Simulation summary

Formula  Symmetry  Case  Theory  Remark  Result  measured
KNaSi2O5  P-1, #2  -  r2SCAN+rVV10  -  density 2.62 g/cm³; energy above competing phases 56 meV/atom; cohesive energy 5.61 eV/atom  -
Cd2Co(BF4)2F6  P-3  -  r2SCAN+rVV10  -  energy of formation -2.6 eV/atom  -
Tl2InCr2NbSe8  C2/m, #12  -  r2SCAN  -  net moment 0.0 μB/atom  -
V17SiO45  Cm, #8  -  r2SCAN+U  -  bulk modulus 66 GPa  -
Ca4TiSn3O12  P-1, #2  -  r2SCAN  -  bulk modulus 172 GPa  -
Pt17Ge9  Amm2, #38  -  r2SCAN  -  volume 16 Å³/atom  -
Zr3Al2N  P4_132, #213  -  r2SCAN  -  energy of formation -1.0 eV/atom  -
RbCa2Mo2ReO12  C2/c, #15  -  r2SCAN  -  volume 14 Å³/atom  -
Ga2Al2Ge4TeSe3  P2/m, #10  -  r2SCAN+rVV10  -  net moment 0.0 μB/atom  -
BeAl2GeN4  I-42m, #121  (110) slab  r2SCAN  -  surface energy 2.4 J/m2  -
orthorhombic CaZrO3  -  neutral O vacancy (V_O), O-rich limit  r2SCAN  -  defect formation energy 7.2 eV  -
Li3VSe4  I-42m, #121  (101) slab  r2SCAN  -  surface energy 0.2 J/m2  -
Mo2S3  P2_1/m, #11  -  r2SCAN  the magnetic order is undecided  largest atomic moment 0.10 μB; magnetisation 0.02 T; size of the spin polarisation at Fermi level 33 %; lead of parallel spins over the best other order 4 meV per magnetic atom  -
LiCdInS3  C2/m, #12  -  HSE06+D3  -  net moment 0.0 μB/atom  -
CaMgHf2O6  P4_2/nmc, #137  -  HSE06  -  calculated band gap 6.1 eV  -
Ba32Ga12O  P-1, #2  (001) slab  RPBE  on (001), next to Ba and Ga  barrier to splitting adsorbed N2 in RPBE 1.09 eV; barrier to splitting gaseous N2 in RPBE 0.16 eV; energy of N2's fragments side by side in RPBE -1.51 eV  -
SrZn7Sc16O32  P-43m, #215  -  r2SCANh  -  calculated band gap 4.9 eV  -
TaMo3N6  P6_3/mcm, #193  (11-24) slab  r2SCAN  -  work function 4.9 eV  -
K2Na3In4I9  I4/mmm, #139  -  r2SCAN+rVV10  -  volume 39 Å³/atom  -
PaTaC2  Pnma  (011) surface  r2SCAN  -  surface energy 2.6 J/m2  -
Nd3Os4Ge13  Pm-3n, #223  (110) slab  r2SCAN  -  work function 4.2 eV  -
Zr12Sn2WTcO32  Fmm2, #42  -  r2SCAN  -  net moment 0.0 μB/atom  -
alpha-V2O5  Pmmn  -  r2SCAN+U+rVV10  -  bulk modulus 79 GPa  bulk modulus = 50 GPa
LiCuSc2Se4  P2_1/m, #11  -  r2SCAN  -  volume 21 Å³/atom  -
CsSeS3  C2, #5  -  HSE06  -  calculated band gap 1.9 eV  -
GdMo5O8  P2_1/c, #14  -  r2SCAN+U  -  volume 13 Å³/atom  -
Ba2Pb2ZnO7  P-42_1m, #113  -  r2SCAN  -  energy of formation -1.7 eV/atom  -
In4TiO4  I-4, #82  (110) slab  r2SCAN+rVV10  perhaps lowered by a distortion  surface energy 0.3 J/m2  -
Ba7CuFe8As16O44  Amm2, #38  -  r2SCAN+U  -  energy of formation -1.9 eV/atom  -
Zn5Al18O32  R3m  -  HSE06 (on a learned potential's structures, which DFT didn't relax again where its forces were small, with any size correction from that potential's own relaxations, and in HSE06's lattice)  -  migration barrier for interstitial Cu along the easiest path, by HSE06 2.68 eV  -
Lu2Te3  C2/m, #12  -  r2SCAN+rVV10  -  shear modulus 19 GPa; Young's modulus 47 GPa  -
SnNbO4  Cm, #8  -  r2SCAN  -  energy of formation -2.3 eV/atom  -